DFT results

When copper monobromide (P63/mmc) is calculated with SevenNet-0 (machine-learned potential), the relative total energy (Pa-3 phase taken as zero) is -31.73 meV/atom.
When CCsNS (Pnma) ((001) plane strained biaxially by +0.5%) is calculated with r2SCAN, the hole effective mass (harmonic mean over directions) is 4.571 mₑ.
We ran LDA on BrCs3I2 (P4/mmm) and found that its C13 is 10.78 GPa, its C33 is 34.86 GPa and its C44 is 10.39 GPa.
We ran PBE on MoReSe9W (P3m1) and found that its lowest optical phonon frequency at Γ (imaginary shown as negative) is -50.79 1/cm.
When Ba3SrZr2Nb2O12 (I4mm) is calculated with HSE06, the theoretical bandgap is 0.00 eV.
When HfInZr2 (Fm-3m) is calculated with PET-OMat-S (machine-learned potential), the C11 is 90.56 GPa, the C12 is 96.34 GPa and the C44 is 51.01 GPa.
When Se5Ta2 (Cmmm) is calculated with MACE-MPA-0 (machine-learned potential), the mean atomic volume is 28.2 Å^3/atom.
We ran rev-vdW-DF2 on NaCl-type mercury(II) sulfide (R3m before relaxation) and found that its density of states N(E) averaged over approximately EF ± 0.4 eV is 0.377 states/eV per atom and its relative total energy (Cmcm phase taken as zero) is -97.58 meV/atom.
We ran PBEsol on Al4InN5 (R-3m) and found that its ΔHf is -0.96 eV atom⁻¹.
When ordered W0.25Mo0.75Te2 (Imm2) (ε_[001] = -0.5%, uniaxial) is calculated with rev-vdW-DF2, the mean atomic volume is 25.3 Å^3/atom.
When BiO6Sr2Ta (Pmm2) is calculated with r2SCAN, the electron effective mass is 2.09 mₑ.
We ran PBE on In2N5Sc2Y (R3m) (remark: doubtful: it includes the strain energy of another functional's geometry) and found that its ΔHf is -0.97 eV atom⁻¹.
We ran PBE on a nanosheet of lead monoselenide (isotropic in-plane strain of +2.4%) and found that its electron effective mass is 0.14 mₑ.
When Al2Cr (P6/mmm) is calculated with PBEsol, the mean atomic volume is 13.5 Å^3/atom.
When AlN4ScY2 (R3m) is calculated with SCAN, the theoretical bandgap is 0.62 eV.
We ran PBE on CoP2Zr (P4/nmm) (ε_[001] = +1%, uniaxial) (remark: without LO-TO splitting) and found that its maximum zone-center phonon frequency (no LO-TO splitting) is 381 1/cm.